| compound | case | theory | Si–C(leaving group) Wiberg bond index | IAO partial charge of the central Si [e] | IAO atomic charge on the departing C atom [e] |
|---|---|---|---|---|---|
| intermediate in the aqueous cleavage of the Si-C bond of Si(OH)3-CH3 (a cluster model of a low-k organosilicate) by acid hydrolysis with H3O⁺ | no further explicit waters, etchant at 1 mol/L, direct path with no adduct; at this point: with the bond whole | ωB97M-V/SMD//B3LYP-D4 | 0.14 | 2.01 | -0.65 |